Computed values

[PBEsol (partly with r2SCAN force constants) + T-matrix and Boltzmann transport] B3 aluminum antimonide, As atom occupying a Sb lattice site, neutral charge state, defect density 1×10²⁰ cm⁻³ (remark: the same calculation in r2SCAN missed its lab check): defect contribution to the mean phonon scattering rate at 0.5 THz = 0.016 ns⁻¹, defect contribution to the mean phonon scattering rate at 1 THz = 0.37 ns⁻¹, defect contribution to the mean phonon scattering rate at 1.5 THz = 5.9 ns⁻¹, defect contribution to the mean phonon scattering rate at 2 THz = 34 ns⁻¹, defect contribution to the mean phonon scattering rate at 3 THz = 62 ns⁻¹
[rev-vdW-DF2] CHNH₂* -> CNH₂* + H* on RhSi(011) with the MnP structure, Si-terminated, in the b < a < c setting (remark: this method missed its lab check): barrier height from the adsorbed reactant to the transition state = 1.45 eV
[PBEsol on rescaled r2SCAN geometries] trimolybdenum silicide in Pm-3n, No. 223, isolated [100] wire in vacuum, 0.48 nm in diameter,, 6-atom Mo₄Si₂ repeat unit, axial transport at 300 K (remark: not checked against measurements; gapped, so only thermal carriers conduct and the value is very unsure): G_ball = 0.0367 G₀, ballistic conductance per unit area = 0.0161 ×10¹⁵ S/m², ballistic G/A as a fraction of the bulk value = 0.0198, σ/σ_bulk in the constant relaxation time approximation with τ = τ_bulk = 0.0109
[DD-r2SCAN] alpha-quartz SiO2 in P3221, Hf on Si's site next to interstitial H, net spin 1 μB at charge 0 and 0 μB at charge -1, in a metastable form at charge -1 (remark: one charge is never the lowest (negative U); one vibration describes it poorly; such values missed their lab check): S (q = 0, from the q = -1 geometry) = 89, effective phonon energy at charge 0, 0/-1 configuration coordinate = 20 meV, S (q = -1, from the q = 0 geometry) = 83, effective phonon energy at charge -1, 0/-1 configuration coordinate = 24 meV, 0 K emission peak width (FWHM) for capture of a CBM electron by the 0 charge state = 0.61 eV, luminescence band width at 0 K for capture of a hole by the defect with charge -1 = 0.62 eV
[rev-vdW-DF2] MoF₅ adsorbed on F-precovered Mo(110) with 7.1 F atoms per nm², supercell area of 1.12 nm² (remark: the layer rearranges into a higher form than its reference, and a lower one may exist; it may split as it lands): q_Bader(ads) = -1.41 e, work function change upon adsorption, ΔΦ = 0.76 eV, largest harmonic frequency of the adsorbed species = 608 cm⁻¹
[LAK on r2SCAN geometries] glassy InGaZnO₄, O atom (bonded to 3 In and 1 Zn at 1.94 to 2.20 Å), pristine structure from quench run 5 (remark: such values missed their lab check; a learned potential made the glass): ¹⁷O quadrupolar coupling constant C_Q = -1.88 MHz
[PBEsol on HSE06 geometries] 3C-silicon carbide in F-43m, No. 216, N interstitial, 3C polytype, charge +2, spin 1/2, about C2v symmetry, nucleus: Si with 3 C at 1.83 to 1.86 Å and 1 N at 1.85 Å, 1.85 Å from the atom with the most spin, mean of 2 alike (remark: the isotropic part lacks core polarization): isotropic hyperfine constant a(²⁹Si) = 5.65 MHz, ²⁹Si anisotropic hyperfine parameter b (with A∥ = a + 2b) = -0.39 MHz
[ωB97M-V without VV10//ωB97X-D3(BJ)] gaseous PH2(SH), name: (sulfanyl)phosphine (remark: not checked against measurements): static isotropic electronic polarizability α_iso = 7.53 Å^3